orthorhombic Ag₂PdBr₄ [Cmce]
functional: r2SCAN+rVV10
electrons per atom (filled shells, Ag 4d): 9.9
band centre from the valence band top (filled shells, Ag 4d): -2.81 eV
electrons per atom (filled shells, Pd 4d): 8.9
band centre from the valence band top (filled shells, Pd 4d): -2.48 eV
electrons per atom (filled shells, Br 4p): 5.4
band centre from the valence band top (filled shells, Br 4p): -3.35 eV

InGa6Al [Amm2]
functional: r²SCAN
electrons per atom (filled shells, In 5s): 1.1
band centre from the Fermi level (filled shells, In 5s): -4.87 eV
electrons per atom (filled shells, In 5p): 1.7
band centre from the Fermi level (filled shells, In 5p): -4.15 eV
electrons per atom (filled shells, Ga 4s): 1.2
band centre from the Fermi level (filled shells, Ga 4s): -5.40 eV

InSn3 [P21/m]
functional: r²SCAN
electrons per atom (filled shells, Sn 5p): 2.4
band centre from the Fermi level (filled shells, Sn 5p): -3.19 eV

orthorhombic RbTlSbF₅ [Cmcm]
functional: r²SCAN
electrons per atom (filled shells, Rb 4p): 6.0
band centre from the valence band top (filled shells, Rb 4p): -8.92 eV
electrons per atom (filled shells, Tl 6s): 1.9
band centre from the valence band top (filled shells, Tl 6s): -2.51 eV
electrons per atom (filled shells, Tl 6p): 0.4
band centre from the valence band top (filled shells, Tl 6p): -3.32 eV

monoclinic NiRh₃Ge₄ [Pm]
functional: r²SCAN
electrons per atom (filled shells, Ni 3d): 8.9
band centre from the Fermi level (filled shells, Ni 3d): -2.06 eV
electrons per atom (filled shells, Rh 4d): 8.4
band centre from the Fermi level (filled shells, Rh 4d): -2.85 eV
electrons per atom (filled shells, Ge 4s): 1.4
band centre from the Fermi level (filled shells, Ge 4s): -8.98 eV

monoclinic EuSnF₇ [P2₁]
functional: r²SCAN
electrons per atom (filled shells, Sn 5p): 0.6
band centre from the valence band top (filled shells, Sn 5p): -4.35 eV
electrons per atom (filled shells, F 2p): 5.6
band centre from the valence band top (filled shells, F 2p): -2.57 eV

orthorhombic LaMgNiCd [Cmc2₁]
functional: r²SCAN
electrons per atom (filled shells, La 5d): 2.8
band centre from the Fermi level (filled shells, La 5d): -1.88 eV
electrons per atom (filled shells, La 4f): 0.2
band centre from the Fermi level (filled shells, La 4f): -1.24 eV
electrons per atom (filled shells, Ni 3d): 9.0
band centre from the Fermi level (filled shells, Ni 3d): -1.64 eV

rhombohedral KSn₄(PO₄)₃ [R3c]
functional: r²SCAN
electrons per atom (filled shells, P 3p): 1.1
band centre from the valence band top (filled shells, P 3p): -5.61 eV
electrons per atom (filled shells, O 2p): 5.0
band centre from the valence band top (filled shells, O 2p): -3.43 eV

monoclinic C₁₄H₁₂N₄O₃S [P2₁]
functional: r2SCAN+rVV10
electrons per atom (filled shells, C 2p): 2.7
band centre from the valence band top (filled shells, C 2p): -4.84 eV
electrons per atom (filled shells, H 1s): 0.7
band centre from the valence band top (filled shells, H 1s): -5.69 eV
electrons per atom (filled shells, O 2p): 4.5
band centre from the valence band top (filled shells, O 2p): -3.59 eV

cubic Ra₂LuRuO₆ [Fm3̄m]
functional: r²SCAN
electrons per atom (filled shells, O 2p): 5.1
band centre from the valence band top (filled shells, O 2p): -2.48 eV

hexagonal zinc telluride [P6₃mc]
functional: r2SCAN+rVV10
electrons per atom (filled shells, Zn 3d): 10
band centre from the valence band top (filled shells, Zn 3d): -6.95 eV
electrons per atom (filled shells, Te 5s): 1.9
band centre from the valence band top (filled shells, Te 5s): -11.23 eV
electrons per atom (filled shells, Te 5p): 5.1
band centre from the valence band top (filled shells, Te 5p): -2.50 eV

triclinic C₁₃H₁₃FN₂O₃ [P1̄]
functional: r2SCAN+rVV10
electrons per atom (filled shells, C 2p): 2.6
band centre from the valence band top (filled shells, C 2p): -5.81 eV
electrons per atom (filled shells, H 1s): 0.7
band centre from the valence band top (filled shells, H 1s): -6.15 eV
electrons per atom (filled shells, O 2p): 4.3
band centre from the valence band top (filled shells, O 2p): -4.84 eV

CaFe2SnO6 [R3]
functional: r2SCAN+U
electrons per atom (filled shells, Fe 3d): 5.7
band centre from the valence band top (filled shells, Fe 3d): -5.43 eV
electrons per atom (filled shells, Sn 5s): 0.6
band centre from the valence band top (filled shells, Sn 5s): -6.32 eV
electrons per atom (filled shells, Sn 5p): 0.9
band centre from the valence band top (filled shells, Sn 5p): -3.88 eV

monoclinic C₁₄H₈CdN₄O₄ [P2₁/c]
functional: r2SCAN+rVV10
electrons per atom (filled shells, N 2p): 3.4
band centre from the valence band top (filled shells, N 2p): -5.09 eV
electrons per atom (filled shells, H 1s): 0.7
band centre from the valence band top (filled shells, H 1s): -6.54 eV

orthorhombic Sc₇As₂Te₂ [Imm2]
functional: r²SCAN
electrons per atom (filled shells, Sc 3d): 2.0
band centre from the Fermi level (filled shells, Sc 3d): -1.70 eV
electrons per atom (filled shells, As 4s): 1.6
band centre from the Fermi level (filled shells, As 4s): -11.73 eV
electrons per atom (filled shells, As 4p): 4.0
band centre from the Fermi level (filled shells, As 4p): -3.74 eV

cubic CaSiO3 perovskite [Pm-3m]
functional: r²SCAN
electrons per atom (filled shells, Si 3p): 0.9
band centre from the valence band top (filled shells, Si 3p): -6.55 eV
electrons per atom (filled shells, O 2p): 5.2
band centre from the valence band top (filled shells, O 2p): -3.33 eV

La4IrAg2 [C2/m]
functional: r²SCAN
electrons per atom (filled shells, La 5d): 2.1
band centre from the Fermi level (filled shells, La 5d): -1.79 eV
electrons per atom (filled shells, La 4f): 0.2
band centre from the Fermi level (filled shells, La 4f): -1.98 eV
electrons per atom (filled shells, Ir 5d): 7.9
band centre from the Fermi level (filled shells, Ir 5d): -2.98 eV

tetragonal Ti₄GaP [P4/mcc]
functional: r²SCAN
electrons per atom (filled shells, Ti 3d): 3.0
band centre from the Fermi level (filled shells, Ti 3d): -1.25 eV
electrons per atom (filled shells, Ga 4s): 1.1
band centre from the Fermi level (filled shells, Ga 4s): -6.83 eV
electrons per atom (filled shells, Ga 4p): 2.6
band centre from the Fermi level (filled shells, Ga 4p): -2.64 eV

cubic TiFeRuSi [F4̄3m]
functional: r²SCAN
electrons per atom (filled shells, Si 3p): 2.9
band centre from the valence band top (filled shells, Si 3p): -4.63 eV

monoclinic GdBiBr₆ [C2]
functional: r2SCAN+rVV10
electrons per atom (filled shells, Br 4p): 5.3
band centre from the valence band top (filled shells, Br 4p): -1.43 eV

trigonal NiRuSbO₆ [P3̄1c]
functional: r2SCAN+U
electrons per atom (filled shells, Ni 3d): 8.2
band centre from the valence band top (filled shells, Ni 3d): -3.07 eV
electrons per atom (filled shells, Ru 4d): 5.6
band centre from the valence band top (filled shells, Ru 4d): -4.12 eV
electrons per atom (filled shells, Sb 5s): 0.7
band centre from the valence band top (filled shells, Sb 5s): -8.28 eV

rhombohedral Ba₆Pd₂AgAu [R3]
functional: r²SCAN
electrons per atom (filled shells, Ba 5p): 6.0
band centre from the Fermi level (filled shells, Ba 5p): -14.32 eV
electrons per atom (filled shells, Pd 4d): 9.7
band centre from the Fermi level (filled shells, Pd 4d): -2.75 eV
electrons per atom (filled shells, Ag 4d): 9.9
band centre from the Fermi level (filled shells, Ag 4d): -5.09 eV

orthorhombic Bi₂ZrF₁₁ [Ibam]
functional: r²SCAN
electrons per atom (filled shells, Bi 6s): 1.7
band centre from the Fermi level (filled shells, Bi 6s): -7.36 eV
electrons per atom (filled shells, Bi 6p): 0.9
band centre from the Fermi level (filled shells, Bi 6p): -4.76 eV
electrons per atom (filled shells, Zr 4d): 1.4
band centre from the Fermi level (filled shells, Zr 4d): -4.23 eV

monoclinic Ba₃Au₂Sn₂ [C2/m]
functional: r²SCAN
electrons per atom (filled shells, Sn 5p): 3.6
band centre from the Fermi level (filled shells, Sn 5p): -1.47 eV

Ca3Pd3TlPb2 [Amm2]
functional: r²SCAN
electrons per atom (filled shells, Pd 4d): 9.5
band centre from the Fermi level (filled shells, Pd 4d): -2.92 eV
electrons per atom (filled shells, Tl 6s): 1.6
band centre from the Fermi level (filled shells, Tl 6s): -6.71 eV
electrons per atom (filled shells, Tl 6p): 2.4
band centre from the Fermi level (filled shells, Tl 6p): -2.08 eV

Cs2Mo15S19 [R-3c]
functional: r²SCAN
electrons per atom (filled shells, Cs 5p): 6.0
band centre from the Fermi level (filled shells, Cs 5p): -8.22 eV
electrons per atom (filled shells, Mo 4d): 5.1
band centre from the Fermi level (filled shells, Mo 4d): -2.64 eV
electrons per atom (filled shells, S 3p): 4.5
band centre from the Fermi level (filled shells, S 3p): -3.62 eV

orthorhombic Hf₂Co₂Ga [Immm]
functional: r²SCAN
electrons per atom (filled shells, Ga 4p): 2.6
band centre from the Fermi level (filled shells, Ga 4p): -3.32 eV

tetragonal Pt₆AlGe [I4̄2m]
functional: r²SCAN
electrons per atom (filled shells, Pt 5d): 9.0
band centre from the Fermi level (filled shells, Pt 5d): -3.54 eV
electrons per atom (filled shells, Al 3p): 2.1
band centre from the Fermi level (filled shells, Al 3p): -4.91 eV
electrons per atom (filled shells, Ge 4s): 1.5
band centre from the Fermi level (filled shells, Ge 4s): -9.60 eV

rhombohedral La₈PTe₄S₃ [R3̄m]
functional: r2SCAN+rVV10
electrons per atom (filled shells, La 5d): 2.1
electrons per atom (filled shells, La 4f): 0.2
band centre from the Fermi level (filled shells, La 4f): -2.30 eV
electrons per atom (filled shells, P 3p): 3.7
band centre from the Fermi level (filled shells, P 3p): -2.82 eV
electrons per atom (filled shells, Te 5s): 1.6

YPd2Sn [Fm-3m]
functional: r²SCAN
electrons per atom (filled shells, Y 4d): 2.0
band centre from the Fermi level (filled shells, Y 4d): -2.88 eV
electrons per atom (filled shells, Pd 4d): 9.3
band centre from the Fermi level (filled shells, Pd 4d): -3.22 eV
electrons per atom (filled shells, Sn 5s): 1.3
band centre from the Fermi level (filled shells, Sn 5s): -7.90 eV

tetragonal MgNi₅Sb [P4/mmm]
functional: r²SCAN
electrons per atom (filled shells, Ni 3d): 9.0
band centre from the Fermi level (filled shells, Ni 3d): -1.74 eV
electrons per atom (filled shells, Sb 5s): 1.6
band centre from the Fermi level (filled shells, Sb 5s): -10.27 eV
electrons per atom (filled shells, Sb 5p): 3.6
band centre from the Fermi level (filled shells, Sb 5p): -4.17 eV

cubic germanium(IV) nitride [I4̄3d]
functional: r²SCAN
electrons per atom (filled shells, Ge 4s): 0.8
band centre from the valence band top (filled shells, Ge 4s): -10.14 eV
electrons per atom (filled shells, Ge 4p): 1.2
band centre from the valence band top (filled shells, Ge 4p): -4.87 eV
electrons per atom (filled shells, N 2p): 4.4
band centre from the valence band top (filled shells, N 2p): -3.57 eV